DFT results

Calculations on mobile electrons in Hg3Bi2S2Cl8 in C2/m with r2SCAN + SOC yield a peak τ-scaled power factor σS²/τ at room temperature of 7.2 ×10¹⁰ W/(m K² s), a peak τ-scaled power factor σS²/τ at 600 K of 9.3 ×10¹⁰ W/(m K² s) and a peak τ-scaled power factor σS²/τ at 900 K of 8.9 ×10¹⁰ W/(m K² s).
Calculations on NiBa2Te3O12 in R-3m with r2SCAN+U (remark: has imaginary modes; without LO-TO splitting) yield a top zone-centre optical mode of 803 1/cm.
With r2SCAN, we obtain for TeO3 in Pnma an average on-site force constant of Te of 682 N/m and an average on-site force constant of O of 253 N/m.
Calculations on TaLaO4 in C2/c (at a temperature of 600 K) with r2SCAN yield an ω at 50% κ_ph accumulation of 69 1/cm and an ω at 90% κ_ph accumulation of 405 1/cm.
Calculations on Be2La2GeO7 in P-42_1m with r2SCAN yield a NN Be–O separation of 1.57 Å, a NN Ge–O separation of 1.76 Å and a NN La–O separation of 2.40 Å.
Calculations on ScYO2Te in P2_1/m (at a temperature of 600 K) with r2SCAN yield an intragranular κ_lat along the a axis (grain size 100 nm) of 1.6 W/m·K, a grain-interior phonon thermal conductivity parallel to b at 100 nm grain size of 3.6 W/m·K and a lattice thermal conductivity along the c axis within a single 100 nm grain of 2.5 W/m·K.
With HSE06 + SOC, we obtain for holes in Ge2P2S6 in Pc a peak τ-scaled power factor σS²/τ at room temperature of 11 ×10¹⁰ W/(m K² s), a peak τ-scaled power factor σS²/τ at 600 K of 21 ×10¹⁰ W/(m K² s) and a peak τ-scaled power factor σS²/τ at 900 K of 23 ×10¹⁰ W/(m K² s).
Calculations on monoclinic CrBiO3 (at a temperature of 300 K) with r2SCAN+U yield an intragranular κ_lat along the a axis (grain size 100 nm) of 2.5 W/m·K, a grain-interior phonon thermal conductivity parallel to b at 100 nm grain size of 2.7 W/m·K and a lattice thermal conductivity along the c axis within a single 100 nm grain of 2.2 W/m·K.